First-principles data

CrNiPt2 (space group No. 139); DFT (r2SCAN); interband imaginary permittivity ε″ at 0.5 eV: 108; interband imaginary permittivity ε″ at 0.75 eV: 64; interband imaginary permittivity ε″ at 1 eV: 47; interband imaginary permittivity ε″ at 1.25 eV: 32; interband imaginary permittivity ε″ at 1.5 eV: 25; interband imaginary permittivity ε″ at 2 eV: 20
Sr2Ag2In (space group No. 127); DFT (r2SCAN); interband imaginary permittivity ε″ at 3 eV: 6.0; interband imaginary permittivity ε″ at 5 eV: 2.6